Simulation summary

Q: What does r2SCAN on r2SCAN+rVV10 geometries give for a surface Mo atom (bonded to 10 Mo, and to N of the adsorbate; 0.1 Å above the adsorbate-free surface's top heavy atom) beside intact adsorbed SiH2(NMe2)2 on uncovered (110) face of molybdenum (adsorbed at a surface density of 0.89 × 10¹⁴ per cm²)?
A: The Bader effective charge of molybdenum in the ground state is 0.27 e and the net Bader charge of the core-ionized molybdenum atom, core-hole charge included is -0.19 e.